DFT results

| compound | case | functional | remark | result |
|---|---|---|---|---|
| Si dangling bond back-bonded to three Si atoms near the HfO2/Si(001) interface | 0.7 Å into the Si from interface 2, the lower (001) face of Si against HfO2, total charge 0, reaction: Si• + NH3 → Si-NH2 + H | LC-ωPBE | one path at one site in one model; the released atom ends up bonded, not free; more than one step, with one saddle converged; not checked against measurements | transition-state energy relative to the isolated neutral dangling bond and gas-phase NH3 0.46 eV |
| SiO2 on Si(110) | Si dangling bond (backed by three Si, a centre of the Pb family) near the interface, 0.9 Å into the Si from interface 1, total charge 0, reaction: Si• + NH3 → Si-NH2 + H | RPBE | one path at one site in one model; the released atom ends up bonded, not free; an end point may not be fully relaxed; more than one step, with one saddle converged; not checked against measurements | transition-state energy relative to the isolated neutral dangling bond and gas-phase NH3 1.58 eV |
| a Si dangling bond (backed by two Si and one O) near the interface of Al2O3 on Si(001) | 0.6 Å into the Si from interface 1, the upper (001) face of Si against Al2O3, total charge 0, reaction: Si• + NH3 → Si-NH2 + H | HISS | one path at one site in one model; the bonds that change differ from those named; the released atom ends up bonded, not free; not checked against measurements | transition-state energy relative to the isolated neutral dangling bond and gas-phase NH3 0.80 eV; formation energy of the final state from the neutral dangling bond and gas-phase NH3 0.41 eV |
| near-interface trivalent silicon (two Si back bonds, one O back bond), HfO2/SiO2 bilayer on Si(001) | 0.6 Å into the Si from interface 1, the upper (001) face of Si against SiO2, total charge 0, reaction: Si• + NH3 → Si-NH2 + H | RPBE | one path at one site in one model; the bonds that change differ from those named; the released atom ends up bonded, not free; may include a change elsewhere in the stack; not checked against measurements | transition-state energy relative to the isolated neutral dangling bond and gas-phase NH3 1.14 eV |
| Si2N2O on Si(001) | Si dangling bond (backed by three Si, a centre of the Pb family) near the interface, 0.8 Å into the Si from interface 1, total charge 0, reaction: Si• + NH3 → Si-NH2 + H | HSE06 hybrid DFT | one path at one site in one model; the bonds that change differ from those named; the released atom ends up bonded, not free; not checked against measurements | transition-state energy relative to the isolated neutral dangling bond and gas-phase NH3 1.69 eV |
| SiO2 on Si0.75Ge0.25(001) strained to Si | Si dangling bond (backed by two Si and one Ge, a centre of the Pb family) near the interface, 0.9 Å into the Si0.75Ge0.25 from interface 1, total charge 0, reaction: Si• + NH3 → Si-NH2 + H | r2SCAN+rVV10 | one path at one site in one model; the bonds that change differ from those named; the released atom ends up bonded, not free; may include a change elsewhere in the stack; not checked against measurements | transition-state energy relative to the isolated neutral dangling bond and gas-phase NH3 0.38 eV |